Calculated properties

1. SiCN$_{2}$ (Pmn2$_{1}$, #31): PBEsol+D3 directional harmonic mean hole mass ⟨1/m$_{h}$*⟩⁻¹ 0.553 m_e